First-principles data

With PBE, we obtain for a bismuth-for-silicon substitution (Bi_Si) in WSiC2 (P63mc) (substitution level 1/8) a DOS within ~0.4 eV of E_F of 0.383 states/eV per atom.